First-principles data

We ran TASK on r²SCAN+rVV10 geometries on 2H-MoTe2 (space group P63/mmc) with Sb replacing 1% of the Te atoms (2.6×10²⁰ cm⁻³) (neutral dopants periodically arranged in the layered bulk, cell fixed to the undoped r2SCAN+rVV10 one, spin-orbit interaction omitted) (remark: the same calculation in HSE06 missed its lab check) and found that its optical effective mass along c of the undoped host in the rigid-band approximation at the same hole concentration is 1.67 m_0 and its optical mass for E ⊥ c in the rigid-band model of the undoped crystal at matched hole density is 0.932 m_0.

When 2H-MoTe2 (space group P63/mmc) with V replacing 2% of the Mo atoms (2.6×10²⁰ cm⁻³) (neutral dopants periodically arranged in the layered bulk, cell fixed to the undoped r2SCAN+rVV10 one, spin-orbit interaction omitted) is calculated with r²SCAN on r²SCAN+rVV10 geometries (remark: the same calculation in HSE06 missed its lab check), the optical effective mass along c of the undoped host in the rigid-band approximation at the same hole concentration is 1.85 m_0 and the optical mass for E ⊥ c in the rigid-band model of the undoped crystal at matched hole density is 1.14 m_0.

We ran r²SCAN on Tl-doped InGaZnO4 (R3m, 6.25% of Zn sites, 7.7×10²⁰ cm⁻³) (Ga and Zn ordered into separate layers, periodic impurities in the neutral charge state, lattice vectors from r2SCAN before doping, SOC off) (remark: the same calculation in HSE06 missed its lab check) and found that its cc component of the optical mass tensor for undoped host bands rigidly filled to the same electron density is 0.395 m_0 and its optical effective mass perpendicular to the c axis (undoped host, rigid bands, same electron concentration) is 0.389 m_0.

When InN (P63mc) with O on 2.78% of the N sites (8.9×10²⁰ cm⁻³) (periodic array of neutral dopants, at the undoped r2SCAN lattice, no spin-orbit coupling) is calculated with LAK on r²SCAN geometries (remark: the same calculation in HSE06 missed its lab check), the cc component of the optical mass tensor for undoped host bands rigidly filled to the same electron density is 0.391 m_0 and the optical effective mass perpendicular to the c axis (undoped host, rigid bands, same electron concentration) is 0.425 m_0.

When α-Ga2O3 (R-3c) containing 1.3×10²¹ cm⁻³ substitutional F on O sites (2.08% site fraction) (neutral dopants on a regular lattice, r2SCAN cell of the dopant-free crystal, SOC off) is calculated with r²SCAN (remark: the same calculation in HSE06 missed its lab check), the cc component of the optical mass tensor for undoped host bands rigidly filled to the same electron density is 0.454 m_0 and the optical effective mass perpendicular to the c axis (undoped host, rigid bands, same electron concentration) is 0.431 m_0.

When P4̅m2 InAlP2 with Te at 1.4×10²¹ cm⁻³ on 6.25% of P sites (ordered alloy supercell, periodic charge-neutral doping, pristine r2SCAN lattice constants, SOC not included) is calculated with LAK on r²SCAN geometries (remark: the same calculation in HSE06 missed its lab check), the cc component of the optical mass tensor for undoped host bands rigidly filled to the same electron density is 0.409 m_0 and the optical effective mass perpendicular to the c axis (undoped host, rigid bands, same electron concentration) is 0.542 m_0.

When Zn2SnO4 (P4122) doped with 3.1×10^21 cm^-3 W on Zn sites (12.5% substitution) (ordered neutral dopants, site CN = 6 (O neighbors), undoped-host lattice (r2SCAN), site sym. 2, w/o SOC) is calculated with TASK on r²SCAN geometries (remark: the same calculation in HSE06 missed its lab check), the cc component of the optical mass tensor for undoped host bands rigidly filled to the same electron density is 0.599 m_0 and the optical effective mass perpendicular to the c axis (undoped host, rigid bands, same electron concentration) is 0.630 m_0.

When Zn2SnO4 (P4122) with In/(In+Zn) = 3.12% (7.7×10²⁰ cm⁻³) (ordered neutral dopants, site CN = 6 (O neighbors), undoped-host lattice (r2SCAN), site sym. 2, w/o SOC) is calculated with TASK on r²SCAN geometries (remark: the same calculation in HSE06 missed its lab check; another form is close in energy, and other methods may prefer it), the cc component of the optical mass tensor for undoped host bands rigidly filled to the same electron density is 0.421 m_0 and the optical effective mass perpendicular to the c axis (undoped host, rigid bands, same electron concentration) is 0.414 m_0.

We ran TASK on r²SCAN geometries on GaN:Cl (P6₃mc) with [Cl] = 6.1×10²⁰ cm⁻³ (1.39% of N sites) (neutral dopants on a regular lattice, r2SCAN cell of the dopant-free crystal, SOC off) (remark: the same calculation in HSE06 missed its lab check) and found that its cc component of the optical mass tensor for undoped host bands rigidly filled to the same electron density is 0.409 m_0 and its optical effective mass perpendicular to the c axis (undoped host, rigid bands, same electron concentration) is 0.465 m_0.

We ran r²SCAN on P-4m2 InAlP2 with 6.8×10²⁰ Zn atoms/cm³ occupying 6.25% of the In positions (ordered alloy supercell, periodic charge-neutral doping, pristine r2SCAN lattice constants, SOC not included) (remark: the same calculation in HSE06 missed its lab check) and found that its optical effective mass along c of the undoped host in the rigid-band approximation at the same hole concentration is 0.747 m_0 and its optical mass for E ⊥ c in the rigid-band model of the undoped crystal at matched hole density is 0.625 m_0.

When ZnO (space group P63mc) doped with 1.2×10²¹ cm⁻³ Ce (2.78% of the Zn sublattice) (neutral dopant superlattice, lattice fixed at the undoped r2SCAN value, C_s site, without SOC) is calculated with r²SCAN (remark: the same calculation in HSE06 missed its lab check; another form is close in energy, and other methods may prefer it), the cc component of the optical mass tensor for undoped host bands rigidly filled to the same electron density is 0.457 m_0 and the optical effective mass perpendicular to the c axis (undoped host, rigid bands, same electron concentration) is 0.477 m_0.